Simulation summary

## MgCd2Br6 (C2/m)
r2SCAN+rVV10 results
nearest-neighbour Mg–Br distance: 2.68 Å
nearest-neighbour Cd–Br distance: 2.77 Å

## SrPtSnSi2 (I4mm)
r²SCAN results
principal component of the electric field gradient at the strontium site: 0.95 ×10²¹ V/m²
Sr-site field-gradient asymmetry parameter: 0.00
Sr quadrupolar coupling magnitude: 7.00 MHz
maximum strontium nuclear quadrupole resonance (NQR) frequency: 1.17 MHz
principal component of the electric field gradient at the tin site: -9.52 ×10²¹ V/m²
Sn-site field-gradient asymmetry parameter: 0.00